{"compound": "amorphous SiO2 with 4.1 OH/nm²", "system": "band of the Si-O stretch of O bonded to Hf and Si (the higher in wavenumber of 2 such; one mode per cell) at the reacting site after the step (O)2Hf(NEtMe)2* + H2O → (O)2Hf(NEtMe)(OH)* + HNEtMe (earlier: Hf(NEtMe)4 binds at O-H and loses NEtMe as HNEtMe, then the grafted group loses NEtMe as HNEtMe to another O-H), supercell cross-section 1.5 nm²", "method": "GGA-PBEsol", "remark": "not checked against measurements; one small patch, and a learned potential made the glass; the product may have lower forms", "absolute IR intensity A per cell (E-field perpendicular to the surface) [km/mol]": 100}